Calculated properties

crystal  space group  system  theory  remark  equilibrium activation energy for diffusion by the V vacancy mechanism, relative to its most stable site (V-rich limit) [eV]  equilibrium activation energy Q for diffusion via V vacancies in the N-rich limit, measured from its lowest-energy site [eV]
VN  No. 187  Co in solid solution, rich limits set by the pure elements or spontaneous vacancies, ignoring other compounds  RPBE on r2SCAN geometries  the same calculation in r2SCAN missed its lab check  5.89  3.94